Ga5N3P2 [R-3m] was studied in PET-OMAD-S (machine-learned potential), where its formation energy equals 0.01 eV/atom.
Within DFT (PBEsol), KLiZnO2 [P3m1] is found to have a formation energy of -1.56 eV/atom.